Computed values

Task: estimate the DFT-HSE06 result for O_i in low-density a-InGaZnO4 (ρ = 4.75 g/cm³) (at a site where it rests at charge 0 as a peroxide ion, with O bonded to Zn at 1.92 Å, In at 2.20 Å, and O bonded to In at 2.14 Å, In at 2.31 Å) (remark: a learned potential made the glass; not checked against measurements, and a related check on crystals missed; a single hole may be bound too weakly; one site in one model; includes a lasting rearrangement of the glass).
Answer: (0/−1) thermodynamic transition level below the conduction band edge 0.29 eV, (−1/−2) thermodynamic transition level below the conduction band edge 1.22 eV, (0/−1) thermodynamic transition level above the valence band edge 2.47 eV and (−1/−2) thermodynamic transition level above the valence band edge 1.54 eV